gaseous Co(CO)4, name: tetracarbonylcobalt
functional: ωB97M-V without VV10//ωB97X-D3(BJ)
dipole moment: 0.32 D

amorphous indium gallium zinc oxide with an atomic ratio of In:Ga:Zn = 2:2:1, In atom (bonded to 6 O at 2.00 to 2.44 Å), pristine, quenched model 1
functional: LAK on r2SCAN geometries
remark: such values missed their lab check, which had only other elements; a learned potential made the glass
quadrupole coupling C_Q of ¹¹⁵In: 215 MHz

SiO2/4H-SiC stack with (0001) and (000-1) interfaces (model 4), Si atom (bonded to 4 C at 1.88 to 1.89 Å; 6.4 Å into the 4H-SiC from the interface at the C face (000-1) of 4H-SiC) in a stack
functional: HSE06 ΔSCF
remark: atoms' shifts narrowly missed their lab check; one small model of the interface; the frozen core made Si's shifts 12% too large in test molecules
core-level Si 2p binding-energy shift (relative to the mean line inside the 4H-SiC): 0.01 eV

clean Cu(111) vs. amorphous SiO2 with 4.1 OH/nm², initial uptake of bis(cyclopentadienyl)cobalt after the inhibitor aniline (100 Pa; a layer with a one-molecule gap in each cell wherever it stays), precursor pressure of 10 Pa
functional: transition-state theory on r2SCAN+rVV10 (no better than guessing on published processes)
remark: this method missed its lab check on sticking probabilities; first steps on ideal surfaces, not a film's selectivity; one patch of a glass that a learned potential made; the slab has a lower form; this approach missed its lab check on selectivity; uptake on Cu(111) is rough
log10 of the uptake rate on Cu(111) over that on SiO2 (150 °C): -26.6
log10 of the uptake rate on Cu(111) over that on SiO2 (250 °C): -21.9
log10 of the uptake rate on Cu(111) over that on SiO2 (350 °C): 1.2

SiI4 adsorbed on bare Co(0001), coverage 1.19 per nm², reacted: split into Si (on Co) and 4 × I (on Co), 4 I-Si bonds opened
functional: r2SCAN+rVV10
nonlocal dispersion term of the adsorption energy: -1.23 eV

zinc blende BP, Ni_{B}
functional: DD-RSH-CAM
remark: less sure for a partly filled d or f shell; this method missed its lab check
transition level above valence band (+1/0): 0.16 eV
transition level below conduction band (+1/0): 1.79 eV
transition level above valence band (0/-1): 0.97 eV
transition level below conduction band (0/-1): 0.98 eV

2H-WSe2, Rh_{W}
functional: r2SCAN+rVV10 with HSE06 band edges
zero phonon line (hole capture at charge -1): 0.81 eV
relaxation energy (hole capture at charge -1): 0.11 eV
mean phonon energy (hole capture at charge -1): 15 meV
classical barrier to nonradiative capture (hole capture at charge -1): 1.18 eV
emission width at 300 K (hole capture at charge -1): 0.18 eV

a-SiO2 (4.1 OH/nm²), reaction C4H7O2* + H* → C3H8 + CO2* at a full inhibitor layer of butanoic acid (bound by nPrCOOH + OH* → C4H7O2* + H2O; 3.4 per nm²), 1.45 nm² surface unit cell
functional: transition-state theory on HSE06-D3(BJ)//r2SCAN+rVV10
remark: r2SCAN+rVV10 missed its lab check on layers' densities and losses; a higher saddle may lie on the way; one patch of a glass that a learned potential made; the slab has a lower form; with estimated vibrations
Arrhenius activation energy of the forward reaction (250 °C): 3.81 eV
log10 of the rate constant of the forward reaction in s⁻¹ (250 °C): -23.2
log10 of the reverse rate constant in s⁻¹ (250 °C): 5.6

Cl2 adsorption complex on clean Ir(111), coverage 0.98 per nm², reacted: split into 2 × Cl (on Ir), 1 Cl-Cl bond opened
functional: rev-vdW-DF2
remark: the same calculation in r2SCAN+rVV10 missed its lab check
reactive adsorption energy from the gas (negative if exothermic): -3.41 eV

In-Ga-O in the amorphous phase (In:Ga at. ratio 1:2), O atom (bonded to 1 In and 2 Ga; to 3 Ga without the defect; 3.57 Å from the defect) at interstitial H (charge -1; as a hydroxyl; nearest metals Ga at 2.5 Å, In at 2.6 Å, Ga at 2.7 Å, In at 2.7 Å and In at 3.5 Å)
functional: HSE06 on r2SCAN geometries
remark: such values missed their lab check; a learned potential made the glass; metals trap two of the electrons, and in HSE06 such forms are almost never as stable as charge +1; includes a lasting rearrangement of the glass
quadrupole coupling C_Q of ¹⁷O: 5.36 MHz

dipolar dissociation (DD) channel e⁻ + AlCl(OH) → [OH]⁻ + [AlCl]⁺ + e⁻ (gas phase)
functional: r2SCAN-D4//ωB97X-D3(BJ)
remark: not checked against measurements
thermochemical threshold energy at 0 K: 10.98 eV

freestanding HfO2 membrane with (001) faces and 12 cation layers, derived from the tetragonal P42/nmc polymorph, indices based on a 3.6 × 3.6 × 5.2 Å unit cell, bare surfaces
functional: r2SCAN+rVV10
remark: not checked against measurements
mean bond length in cation layer 1 (counted from the surface, mean of both faces): 2.037 Å
mean bond length in cation layer 2 (counted from the surface, mean of both faces): 2.101 Å
mean bond length in cation layer 3 (counted from the surface, mean of both faces): 2.129 Å
mean bond length in cation layer 4 (counted from the surface, mean of both faces): 2.137 Å
mean bond length in cation layer 5 (counted from the surface, mean of both faces): 2.140 Å
mean bond length in cation layer 6 (counted from the surface, mean of both faces): 2.141 Å